{"compound": "C14H16MgN2O12", "space_group": "P-1, triclinic", "method": "r²SCAN+rVV10 shifted to the HSE06 gap", "direct optical absorption onset E_onset at 1 μm⁻¹ [eV]": 3.81, "computed onset energy in excess of the band gap Eg [eV]": 0.05, "direct optical absorption onset E_onset at 10 μm⁻¹ [eV]": 3.99, "direct-transition absorption coefficient α(589 nm) [per μm]": 0.00, "maximum theoretical PV efficiency for a 0.5-micrometer-thick absorber (direct absorption only) [%]": 0.2}
{"compound": "Mn2FeSbO6", "space_group": "P21/c", "method": "r²SCAN+U shifted to the HSE06 gap", "direct optical absorption onset E_onset at 1 μm⁻¹ [eV]": 2.91, "computed onset energy in excess of the band gap Eg [eV]": 0.19, "direct optical absorption onset E_onset at 10 μm⁻¹ [eV]": 3.10, "direct-transition absorption coefficient α(589 nm) [per μm]": 0.00, "maximum theoretical PV efficiency for a 0.5-micrometer-thick absorber (direct absorption only) [%]": 5.5}
{"compound": "alunite (KAl3(SO4)2(OH)6)", "method": "r²SCAN shifted to the HSE06 gap", "direct optical absorption onset E_onset at 1 μm⁻¹ [eV]": 8.40, "computed onset energy in excess of the band gap Eg [eV]": 0.63, "direct optical absorption onset E_onset at 10 μm⁻¹ [eV]": 9.68, "direct-transition absorption coefficient α(589 nm) [per μm]": 0.00, "maximum theoretical PV efficiency for a 0.5-micrometer-thick absorber (direct absorption only) [%]": 0.0}
{"compound": "KNa2CrF6", "space_group": "P21/c, monoclinic", "method": "r²SCAN+U shifted to the HSE06 gap", "direct optical absorption onset E_onset at 1 μm⁻¹ [eV]": 6.10, "computed onset energy in excess of the band gap Eg [eV]": 0.06, "direct optical absorption onset E_onset at 10 μm⁻¹ [eV]": 8.64, "direct-transition absorption coefficient α(589 nm) [per μm]": 0.00, "maximum theoretical PV efficiency for a 0.5-micrometer-thick absorber (direct absorption only) [%]": 0.0}